Computed values

| Formula | System | Functional | Remark | log₁₀ of the upper-bound high-pressure-limit rate coefficient in s⁻¹ at 200 °C | log₁₀ of the upper-bound high-pressure-limit rate coefficient in s⁻¹ at 300 °C | log₁₀ of the upper-bound high-pressure-limit rate coefficient in s⁻¹ at 400 °C |
|---|---|---|---|---|---|---|
| gas-phase reaction RuCpH(CO)2 → RuH(CO)2 + Cp | - | a collision-limit estimate on ωB97M(2)//PBE0-D3(BJ) | not checked against measurements; far from the other functionals | -34.3 | -24.7 | -17.9 |
| gas-phase reaction MoO2Cl2 → MoOCl2 + O | - | a collision-limit estimate on ωB97M-V//PBE0-D3(BJ) | not checked against measurements; unsure, as CCSD(T) disagrees | -43.7 | -32.9 | -25.3 |
| gas-phase reaction Cu(tfac)2 → Cu(tfac) + tfac | tfac: trifluoroacetylacetonato | a collision-limit estimate on ωB97M-V//PBE0-D3(BJ) | not checked against measurements | -11.9 | -6.1 | -2.1 |
| the gas-phase reaction Ca(NMe2)2 → Ca(NMe2) + NMe2 | - | a collision-limit estimate on r2SCAN-D4//PBE0-D3(BJ) | not checked against measurements | -8.0 | -3.3 | 0.0 |
| gas-phase reaction V(NtBu)(NEt2)3 → V(NtBu)(NEt2)2 + NEt2 | - | a collision-limit estimate on ωB97M(2)//PBE0-D3(BJ) | not checked against measurements; far from the other functionals | -13.7 | -7.5 | -3.2 |
| gas-phase reaction Pb(NEtMe)2 → Pb(NEtMe) + NEtMe | - | a collision-limit estimate on ωB97M(2)//PBE0-D3(BJ) | not checked against measurements | -1.7 | 2.1 | 4.8 |
| gas-phase reaction [Y(NH2)3]2 → 2 Y(NH2)3 | - | a collision-limit estimate on PBE0-D3(BJ) | not checked against measurements | -8.3 | -3.3 | 0.2 |
| gas-phase reaction BiCl2 → BiCl + Cl | - | a collision-limit estimate on CCSD(T)//PBE0-D3(BJ) | not checked against measurements; spin-orbit coupling is treated only roughly | -12.2 | -7.4 | -4.1 |
| gas-phase reaction Zr(OSiMe3)4 → Zr(OSiMe3)3 + OSiMe3 | - | a collision-limit estimate on PBE0-D3(BJ) | not checked against measurements | -39.7 | -29.1 | -21.6 |
| the gas-phase reaction Mg(SiMe3)2 → Mg(SiMe3) + SiMe3 | - | a collision-limit estimate on PBE0-D3(BJ) | not checked against measurements | -4.3 | -0.2 | 2.6 |
| the gas-phase reaction SiCl2(NMe2)2 → SiCl2(NMe2) + NMe2 | - | a collision-limit estimate on CCSD(T)//PBE0-D3(BJ) | not checked against measurements | -25.3 | -17.3 | -11.7 |
| gas-phase reaction Mo(NtBu)2F2 → Mo(NtBu)2F + F | - | a collision-limit estimate on PBE0-D3(BJ) | not checked against measurements | -39.4 | -29.4 | -22.3 |
| gas-phase reaction ScCp2(SH) → ScCp2 + SH | - | a collision-limit estimate on r2SCAN-D4//PBE0-D3(BJ) | not checked against measurements | -23.2 | -16.1 | -11.0 |
| the gas-phase reaction HfCp2(NMe2)2 → HfCp2(NMe2) + NMe2 | - | a collision-limit estimate on ωB97M-V//PBE0-D3(BJ) | not checked against measurements | -14.1 | -8.2 | -4.0 |
| gas-phase reaction RhCp(CO)(PEt3) → RhCp(PEt3) + CO | - | a collision-limit estimate on ωB97M(2)//PBE0-D3(BJ) | not checked against measurements; a ground state's spin is unsure | -9.2 | -4.5 | -1.1 |
| the gas-phase reaction SiHBr3 → SiBr3 + H | - | a collision-limit estimate on ωB97M-V//PBE0-D3(BJ) | not checked against measurements | -24.1 | -16.9 | -11.9 |
| gas-phase reaction AlMe2Cl(NHMe2) → AlMe2Cl + HNMe2 | - | a collision-limit estimate on CCSD(T)//PBE0-D3(BJ) | not checked against measurements | 3.7 | 6.3 | 8.1 |
| gas-phase reaction [ZnEtCl]2 → 2 ZnEtCl | - | a collision-limit estimate on ωB97M-V//PBE0-D3(BJ) | not checked against measurements | 10.4 | 11.8 | 12.7 |
| the gas-phase reaction AuCl(thf) → AuCl + THF | thf: tetrahydrofuran | a collision-limit estimate on r2SCAN-D4//PBE0-D3(BJ) | not checked against measurements | 1.7 | 4.5 | 6.4 |
| gas-phase reaction HfPh4 → HfPh3 + Ph | - | a collision-limit estimate on PBE0-D3(BJ) | not checked against measurements | -21.4 | -14.1 | -9.0 |
| gas-phase reaction Ga(thd)3 → Ga(thd)2 + thd | thd: 2,2,6,6-tetramethyl-3,5-heptanedionato | a collision-limit estimate on PBE0-D3(BJ) | not checked against measurements | -23.0 | -15.0 | -9.4 |
| gas-phase reaction Ag(hfac)(CNMe) → Ag(hfac) + CNMe | CNMe: methyl isocyanide, hfac: hexafluoroacetylacetonato | a collision-limit estimate on CCSD(T)//PBE0-D3(BJ) | not checked against measurements | 0.8 | 3.7 | 5.7 |
| gas-phase reaction PbH4 → PbH3 + H | - | a collision-limit estimate on r2SCAN-D4//PBE0-D3(BJ) | not checked against measurements | -12.4 | -7.2 | -3.6 |
| gas-phase reaction [Ga(OMe)3]2 → 2 Ga(OMe)3 | - | a collision-limit estimate on CCSD(T)//PBE0-D3(BJ) | not checked against measurements | -3.3 | 0.7 | 3.5 |